{"formula": "NiSrBaAsO₆", "sg": "F4̄3m", "case": "neutral vacant barium site (VBa), 40 atoms per supercell", "xc": "LDA", "remark": "doubtful", "mean density of states in a window of roughly ±0.4 eV centred on EF [states/eV per atom]": 0.647}
{"formula": "Ta₅ZrC₆", "sg": "P3̄m1", "case": "neutral vacant tantalum site (VTa) (site 1 of 3), 48 atoms per supercell", "xc": "PBEsol", "mean density of states in a window of roughly ±0.4 eV centred on EF [states/eV per atom]": 0.268}
{"formula": "RhRu₃", "sg": "P6̄m2", "case": "gold atom occupying a ruthenium lattice site (AuRu) (next to 12 Ru), 16.7% Au-doped, under -0.5% (0001) epitaxial strain", "xc": "PBEsol", "mean density of states in a window of roughly ±0.4 eV centred on EF [states/eV per atom]": 1.086}
{"formula": "NbWSe3Te", "sg": "P3m1", "case": "Bi substituting for Nb, 1 in 4", "xc": "RPBE", "mean density of states in a window of roughly ±0.4 eV centred on EF [states/eV per atom]": 0.409}
{"formula": "CuSr₂O₂Br₂", "sg": "I4/mmm", "case": "neutral vacant bromine site (VBr), 35 atoms per supercell", "xc": "r2SCAN+D3(BJ)", "mean density of states in a window of roughly ±0.4 eV centred on EF [states/eV per atom]": 0.096}
{"formula": "Si₂GeC", "sg": "P4̄m2", "xc": "r2SCAN", "mean density of states in a window of roughly ±0.4 eV centred on EF [states/eV per atom]": 0.156}
{"formula": "WNbSe₄", "sg": "P6̄m2", "case": "indium atom occupying a tungsten lattice site (InW), 1-in-4 replacement", "xc": "r2SCAN", "remark": "doubtful", "mean density of states in a window of roughly ±0.4 eV centred on EF [states/eV per atom]": 0.620}
{"formula": "Al₂AgCo", "sg": "P4/mmm", "case": "nickel atom occupying a cobalt lattice site (NiCo), doped with 25% nickel, biaxially strained by -3% in the ordered crystal's own (001) plane", "xc": "PBEsol", "mean density of states in a window of roughly ±0.4 eV centred on EF [states/eV per atom]": 0.419, "DOS spin polarization near EF [%]": 0.09, "maximum site-projected spin moment [μ_B]": 0.359}